| Compound | Theory | Longitudinal speed of sound [km/s] | Transverse speed of sound [km/s] | Debye temperature [K] | experiment |
|---|---|---|---|---|---|
| orpiment (As2S3) | BEEF-vdW | 2.33 | 1.30 | 113 | As2S3 (amorphous): longitudinal speed of sound = 2.6 km/s (298 K), transverse speed of sound = 1.49 km/s (290 K), Debye temperature = 171 K (from elastic constants, sound velocities) |